Calculated properties

[PBEsol] Σ51 (551)[1-10] symmetric tilt grain boundary in fluorite CoSi2 (remark: not checked against measurements; may include another fault beside the boundary; a lower structure may exist; may depend on the cell's size): work of separation of the interface = 3.00 J/m^2